compound & space group & case & functional & strain energy E$_s$ [meV per atom] & longitudinal stress in uniaxial tension (+) or compression (−) [GPa] \\
\hline
Y4Rh2Co2BC & I4/mmm & -1.5% uniaxial strain along [001], other dimensions held & SevenNet-l3i5 (machine-learned potential) & 4.903 & -5.848 \\
SrPbCu4O6 & C2/m & -3% uniaxial strain along [100] & GAM & 6.450 & -4.689 \\